Simulation summary

| crystal | space group | theory | mean free path of electrons at 300 K in r2SCAN [nm] |
|---|---|---|---|
| CaMgPd | Pnma | phonons alone in r2SCAN, at 300 K | 17.5 |
| Nd4Sb3 | I-43d | phonons alone in r2SCAN, at 300 K | 1.9 |
| NdCd6 | P4/mmm | phonons alone in r2SCAN, at 300 K | 3.2 |
| La4SnTe3 | I4/mmm | phonons alone in r2SCAN, at 300 K | 8.7 |
| Ni3PtAl4 | P4/mmm | phonons alone in r2SCAN, at 300 K | 12.0 |
| Ho4Sb3Te | Pmmm | phonons alone in r2SCAN, at 300 K | 14.8 |
| LaTc2Ge2 | C2/m | phonons alone in r2SCAN, at 300 K | 3.5 |
| Tb3RhGe3 | C2/m | phonons alone in r2SCAN, at 300 K | 3.6 |
| PdZnIn | Cmcm | phonons alone in r2SCAN, at 300 K | 10.5 |